We ran r2SCAN+rVV10 on the band of the O-H stretch of hydrogen-bonded OH bonded to Si (one mode per cell) at the reacting site after the step O-SiMe3* + WF6 → O-WF5* + SiMe3F (earlier: SiMe3(NMe2) binds at O-H and loses NMe2 as HNMe2) on alpha-cristobalite SiO<sub>2</sub> (101) surface carrying 4.9 × 10¹⁴ single silanols/cm² (supercell cross-section 1.6 nm²) (remark: the product may have lower forms) and found that its average length of the stretching bonds is 0.963 Å, its axial component of the bond's Cartesian interatomic force constant is 48.9 eV/Å² and its H-bond length d(H···F) is 1.98 Å.
When the band of the free N-H stretch of hydrogen-bonded NH2 bonded to Hf and Si (one mode per cell) at the reacting site before the step N-HfCl2(NH2)* + NH3 → N-HfCl(NH2)2* + HCl (earlier: HfCl4 binds at N-H and loses Cl as HCl, then NH3 replaces the grafted group's Cl with NH2, releasing HCl) on β-Si<sub>3</sub>N<sub>4</sub>(0001) surface terminated with 6.0 NH<sub>2</sub> and 6.0 NH per nm² (supercell cross-section 1.5 nm²) is calculated with DFT (PBEsol), the average length of the stretching bonds is 1.031 Å.